| Formula | Symmetry | System | Method | Remark | Result |
|---|---|---|---|---|---|
| TiTaMo2 | P4mm | (110) surface, 6.7 Å film | mBEEF | - | density of states N(E) averaged over approximately E$_F$ ± 0.2 eV 1.263 states/eV per atom |
| Ir4Al | I4/m | - | optPBE-vdW | - | formation energy -0.30 eV/atom |
| GeSi$_2$Sn$_2$ | C2/m, #12 | substitutional arsenic impurity at the germanium site (AsGe), on 1 of 6 sublattice sites | HISS | - | density of states N(E) averaged over approximately E$_F$ ± 0.4 eV 0.243 states/eV per atom |
| cubic calcium metasilicate perovskite | Pm-3m, #221 | substitutional tantalum impurity at the calcium site (TaCa), on 1 of 8 sublattice sites | r²SCAN+D3(BJ) | doubtful: the cell's symmetry or starting geometry may have kept it from a lower structure | substitution energy 9.92 eV |
| NbW2Mo8 | C2/m | (100) surface, 11.2 Å film | PET-OMat-S (machine-learned potential) | - | surface energy per unit area 3.39 J/m^2 |
| AuCuZr | P-6m2, #187 | - | LDA | doubtful: it includes the strain energy of another functional's geometry | formation energy -0.42 eV/atom |
| CuPd$_2$Sn | P4/mmm, #123 | neutral tin-on-copper antisite (SnCu), supercell size: 32 atoms, reference: pure elements | HSE06 | doubtful: it includes the strain energy of another functional's geometry | E$_f$ 0.82 eV |
| Al$_2$Ti | Cmmm, #65 | substitutional silver impurity at the aluminum site (AgAl) (site 1 of 3), on 1 of 24 sublattice sites | HSE06 | - | density of states N(E) averaged over approximately E$_F$ ± 0.4 eV 0.359 states/eV per atom |
| AgRbSe$_2$Zn | C2/m, #12 | substitutional nickel impurity at the silver site (NiAg), on 1 of 6 sublattice sites | SOGGA11 | - | net magnetic moment of the simulation cell (spin only) 1 μB; largest on-site spin moment 0.757 μB |
| hafnium diantimonide(101) slab | I4/mcm, #140 | 4.5 Å slab | optPBE-vdW | - | work function 4.65 eV |
| CdSnSb2 | I-42d | (110) surface, 9.2 Å film | HSE06 | - | theoretical minimum direct band gap 1.150 eV |
| CCaNNi(100) slab | P4/nmm, #129 | 5.1 Å slab | PBEsol+DMFT | - | largest persistent d-electron local moment in the paramagnet 0.035 μB; max. instantaneous d moment 0.814 μB; quasiparticle mass renormalization 1.025 |
| CoO$_3$Pd | R-3, #148 | neutral native cobalt interstitial (Co$_{i}$), calculated in a cell of 40 atoms | PBEsol | - | density of states N(E) averaged over approximately E$_F$ ± 0.4 eV 0.747 states/eV per atom |
| Br$_6$Li$_2$Re | P-31m, #162 | - | PBEsol | not the ground state | theoretical VBM–CBM gap 0.77 eV |
| NiBiTe | P3m1 | - | PBEsol | - | lowest zone-center optical phonon frequency (negative if imaginary) 84.24 cm⁻¹ |
| La2Ag2SiSn | P3m1 | (11-20) surface, 7.0 Å film | SG4 | - | theoretical VBM–CBM gap 0.00 eV |
| RhPd2In4 | I4/mmm | neutral Rh-on-In antisite, 28-atom cell | HSE06 | - | density of states N(E) averaged over approximately E$_F$ ± 0.4 eV 0.348 states/eV per atom |
| LiScTl2F6 | Fm-3m | - | DD-r²SCANH | - | theoretical largest eigenvalue gap in the neighborhood of the Fermi level 7.168 eV; theoretical energy of the lowest unoccupied state relative to the highest occupied state 7.168 eV |
| C$_2$InZnZr$_4$ | P-6m2, #187 | substitutional cadmium impurity at the zinc site (CdZn), on 1 of 4 sublattice sites | r2SCAN | - | substitution energy -0.10 eV |
| AuCu$_4$Sn | F-43m, #216 | - | r²SCAN+SOC | - | density of states N(E) averaged over approximately E$_F$ ± 0.4 eV 0.356 states/eV per atom |
| MgPb$_3$S$_4$ | C2/m, #12 | - | PBEsol | - | average volume per atom 23.7 Å^3/atom |
| Au$_2$EuGe$_2$(100) slab | I4/mmm, #139 | 8.8 Å slab | HISS | doubtful | density of states N(E) averaged over approximately E$_F$ ± 0.2 eV 0.311 states/eV per atom |
| nine-layer rhombohedral barium ruthenate | - | - | AM05 | - | density of states N(E) averaged over approximately E$_F$ ± 0.4 eV 0.598 states/eV per atom |
| AgF$_4$Pd | C2/c, #15 | - | PBEsol+DMFT | - | largest persistent d-electron local moment in the paramagnet 0.970 μB; max. instantaneous d moment 1.223 μB |